First-principles data

| crystal | symmetry | method | B_0 [GPa] |
|---|---|---|---|
| tetragonal IrLaSiP | P4/nmm | PET-OMat-S (machine-learned potential) | 106 |
| tetragonal PbRu2La2Si | P4mm | PET-OMat-S (machine-learned potential) | 55 |
| tetragonal Cd2Zn4Mo | I4/mmm | DFT-r2SCAN | 96 |
| cubic ZnAuZr6 | Pm-3 | PET-OMat-S (machine-learned potential) | 103 |
| trigonal ZrCaSeO6 | P312 | DFT-r2SCAN | 110 |
| orthorhombic Al2CoTeO8 | Cmmm | SevenNet-l3i5 (machine-learned potential) | 171 |
| Mg2PdAl | P4/mmm | SevenNet-0 (machine-learned potential) | 92 |
| monoclinic TiMnScSi2 | C2/m | PET-OMat-S (machine-learned potential) | 121 |
| rhombohedral InGeSb | R3m | DFT-r2SCAN | 27 |
| gamma-PdCl2 | P21/c | DFT (LDA) | 37 |
| CrCu3 | I4/mmm | DFT-PBEsol | 151 |
| orthorhombic PbMgCs2 | Cmcm | DFT-PBEsol | 11 |